Calculated properties

Formula	Symmetry	Case	Theory	Remark	Result
bulk Janus 3R-MoSSe	-	-	PBE+D3(BJ)	-	unit-cell edge length a 3.217 angstrom; lattice constant c 18.48 angstrom; density ρ 6.227 g/cm3; average nearest-neighbor distance 2.444 angstrom
tetragonal Ruddlesden-Popper Sr₃Hf₂O₇	I4/mmm, No. 139	-	PW91	-	directionally averaged hole effective mass (harmonic mean) 1.380 m_0
orthorhombic Ba₂TiSnO₆	Amm2, No. 38	uniaxially strained by +0.8% along [001]	rigid-ion Morse (force field)	doubtful	elastic strain energy 0.613 meV atom⁻¹; σ_uniaxial (tensile > 0) 1.825 GPa
tetradymite-type Sb₂SeTe₂	R3̄m, No. 166	uniaxially strained by -1.5% along [112̄0]	PET-MAD-S 1.6+D3(BJ) (machine-learned potential)	-	elastic strain energy 1.119 meV atom⁻¹; σ_uniaxial (tensile > 0) -0.769 GPa